Simulation summary

Q: What does HSE06 give for the Al₄SiC₄ (101̄0) surface in P6₃mc, no. 186 (top layer Al₃C₂, then Al₂Si₂C₄, from the bulk band edges)?
A: The EA is 2.93 eV.

Task: estimate the HSE06 result for the Al₂ZnTe₄ (1 1 0) surface in I4̄, no. 82 (top layer half a plane of AlTe₂, then Te, from the bulk band edges).
Answer: E_vac − E_VBM 6.25 eV

Task: estimate the HSE06 result for the SnMgAsP (0 1 0) surface in Cc, no. 9 (top layer SnAsP, then Mg, from the bulk band edges).
Answer: E_vac − E_VBM 5.64 eV

Task: estimate the r²SCAN+rVV10 with HSE06 band edges result for oxygen incorporated on the bromine sublattice (O(Br)) in HgCuSeBr in Pmma, no. 51 (crystallographic site 2e, x/a = 0.25, y/b = 0, z/c = 0.49) (remark: further charges may be stable).
Answer: unpaired-electron count n_unp at a net charge of 0 1 and unpaired-electron count n_unp at a net charge of -1 0.00

Q: What does r²SCAN+rVV10 with HSE06 band edges give for indium incorporated on the cadmium sublattice (In(Cd)) in ordered Cd₀.₅Zn₀.₅Se in Pmn2₁, no. 31 (defect formation energy minimized over growth conditions)?
A: The E_form at the VBM (q = +1) is -1.12 eV, the E_form at the VBM (q = 0) is 0.71 eV and the E_form at the VBM (q = -1) is 3.16 eV.

Task: estimate the r²SCAN with HSE06 band edges result for K on Ba's site in pseudowollastonite-type BaGeO3 in C2/c (site 4c at 0.25 0.25 0) (remark: further charges may be stable).
Answer: E_ZPL (electron capture, initial charge 0) 3.89 eV, Franck–Condon relaxation energy on electron trapping by the 0 charge state 1.23 eV, average vibrational quantum for electron capture by a centre of charge 0 56 meV, Huang–Rhys factor S (lower bound, electron capture, q = 0) 21.9, classical nonradiative multiphonon (NMP) barrier for electron capture in charge state 0 1.43 eV and peak emission energy E_em for electron capture at charge 0 (if radiative) 2.66 eV

Task: estimate the HSE06 result for the (10-11) surface of CaMn2As2 in P-3m1 (ending in Mn over As, from the bulk band edges).
Answer: EA 2.64 eV

Q: What does PBE0 give for a defect pair of germanium incorporated on the zirconium sublattice and strontium incorporated on the zirconium sublattice (Ge(Zr)–Sr(Zr)) in monoclinic ZrO₂ (remark: the host may rearrange around Ge_Zr–Sr_Zr(0); the host may rearrange around Sr_Zr(0))?
A: The binding energy of the complex (Ge(Zr)⁰ + Sr(Zr)⁰ → (Ge(Zr)-Sr(Zr))⁰, > 0 is attractive) is 1.21 eV.